Computed values

r²SCAN+U gives BaCrF₆(11-1) surface (C2/m, monoclinic) (terminated by 2 F, with BaCrF₂ beneath) a height of occupied surface states above the valence-band maximum (VBM) of 0.22 eV and a direction-averaged surface stress (tensile positive) of 0.8 N/m. DFT-r2SCAN gives the (101) surface of SrMgO2 (Pnma) (ending in Mg over O) a height of occupied surface states above the valence-band maximum (VBM) of 0.37 eV, a depth of empty surface states below the conduction band minimum of 1.06 eV and a direction-averaged surface stress (tensile positive) of -0.1 N/m. DFT-r2SCAN predicts that the (100) surface of SrCaMo2O8 (I-4m2) (ending in 2 O over SrCaMo2O4) has a height of occupied surface states above the valence-band maximum (VBM) of 0.30 eV and a direction-averaged surface stress (tensile positive) of 0.6 N/m. DFT-r2SCAN gives rock-salt SrO(210) surface (terminated by half a plane of SrO, with SrO beneath) a height of occupied surface states above the valence-band maximum (VBM) of 0.46 eV, a depth of empty surface states below the conduction band minimum of 0.81 eV and a direction-averaged surface stress (tensile positive) of 0.9 N/m. DFT-r2SCAN gives CaV₂O₆·4H₂O(011) surface (P-1, triclinic) (H-terminated, with H (out of OH), OH₂ (out of O₂H₂), O (out of O₂H₂), H, O (out of OH), OH and Ca beneath) a height of occupied surface states above the valence-band maximum (VBM) of 0.23 eV and a direction-averaged surface stress (tensile positive) of 0.3 N/m. DFT-r2SCAN predicts that the (010) surface of ZrNbO4 (C2/m) (ending in ZrNbO4 over ZrNbO4) has a height of occupied surface states above the valence-band maximum (VBM) of 0.32 eV and a direction-averaged surface stress (tensile positive) of 2.7 N/m. DFT-r2SCAN predicts that the (110) surface of LiGaSiO4 (Pna21) (ending in Li over O and LiO) has a height of occupied surface states above the valence-band maximum (VBM) of 1.76 eV, a depth of empty surface states below the conduction band minimum of 0.33 eV and a direction-averaged surface stress (tensile positive) of -0.3 N/m. r²SCAN+U predicts that schafarzikite-type MnSb₂O₄(100) surface (SbO₂-terminated, with Sb beneath) has a height of occupied surface states above the valence-band maximum (VBM) of 0.61 eV and a direction-averaged surface stress (tensile positive) of 0.0 N/m. DFT-r2SCAN gives Ba₂SnS₃F₂(001) surface (Pnma, orthorhombic) (terminated by 2 S, with half a plane of Ba and S beneath) a height of occupied surface states above the valence-band maximum (VBM) of 0.11 eV and a direction-averaged surface stress (tensile positive) of 0.1 N/m. DFT-r2SCAN predicts that SrCaSn₂O₆(110) surface (Pmn2₁, orthorhombic) (terminated by Sr (out of SrO), with O, O (out of SrO) and O beneath) has a height of occupied surface states above the valence-band maximum (VBM) of 0.63 eV, a depth of empty surface states below the conduction band minimum of 0.14 eV and a direction-averaged surface stress (tensile positive) of 0.7 N/m. DFT-r2SCAN predicts that Al₂WO₆(11-20) surface (P-31m, trigonal) (terminated by 3 O, with Al₂W beneath) has a height of occupied surface states above the valence-band maximum (VBM) of 0.39 eV and a direction-averaged surface stress (tensile positive) of -0.4 N/m. r²SCAN+rVV10 gives the (210) surface of Ga4SbAs3 (P-43m) (ending in half a plane of SbAs over Ga) a height of occupied surface states above the valence-band maximum (VBM) of 0.53 eV and a direction-averaged surface stress (tensile positive) of 0.8 N/m. DFT-r2SCAN predicts that CaSeO₄(010) surface (Cmce, orthorhombic) (O-terminated, with CaSeO₂ beneath) has a height of occupied surface states above the valence-band maximum (VBM) of 0.21 eV and a direction-averaged surface stress (tensile positive) of 0.4 N/m. DFT-r2SCAN predicts that 8H-ZnS(21-30) surface (terminated by half a plane of Zn₂S₂, with Zn₃S₃ beneath) has a height of occupied surface states above the valence-band maximum (VBM) of 0.97 eV and a direction-averaged surface stress (tensile positive) of 0.0 N/m. DFT-r2SCAN predicts that ordered Sr₀.₅Ca₀.₅O(101) surface (I4₁/amd, tetragonal) (SrO-terminated, with CaO beneath) has a height of occupied surface states above the valence-band maximum (VBM) of 0.16 eV, a depth of empty surface states below the conduction band minimum of 1.07 eV and a direction-averaged surface stress (tensile positive) of 1.2 N/m. DFT-r2SCAN predicts that CaGe₂O₅(110) surface (P-1, triclinic) (terminated by 2 O, with O beneath) has a height of occupied surface states above the valence-band maximum (VBM) of 0.30 eV, a depth of empty surface states below the conduction band minimum of 0.17 eV and a direction-averaged surface stress (tensile positive) of 2.3 N/m.